DFT results

[PBEsol on HSE06 geometries] monoclinic hafnium(IV) oxide [#14], Sr–vacancy complex (Sr(Hf)–Vac(O)), charge +1, spin 1/2, on the O site with 3 Hf at a mean 2.08 Å, about C1 symmetry, nucleus: O with 3 Hf at 2.05 to 2.19 Å, 2.38 Å from the atom with the most spin (remark: this charge is never the stable one): ¹⁷O isotropic hyperfine coupling constant = -21.6 MHz, electron–nuclear dipolar coupling constant T for ¹⁷O (A∥ = A_iso + 2T) = -38.9 MHz, CQ(¹⁷O) = -3.73 MHz, local spin population from Voronoi analysis = 0.251 electrons
[PBEsol on HSE06 geometries] α-aluminum(III) oxide [#167], C–Cu complex (C(O)–Cu(i)), charge 0, spin 1/2, about C1 symmetry, nucleus: O with 4 Al at 1.85 to 2.10 Å and 1 Cu at 2.10 Å, 2.1 Å from the atom with the most spin: ¹⁷O isotropic hyperfine coupling constant = -19.6 MHz, electron–nuclear dipolar coupling constant T for ¹⁷O (A∥ = A_iso + 2T) = -5.92 MHz, CQ(¹⁷O) = 1.53 MHz, local spin population from Voronoi analysis = 0.033 electrons